Computed values

V_O–F complex near the a-Al2O3/bixbyite In2O3(001) interface, 0.0 Å away from interface 1, within the bixbyite In2O3 by HSE06 (remark: one site in one model; shallow levels aren't counted) -> lowest-energy charge state throughout the gap of In2O3 (bixbyite) 1 e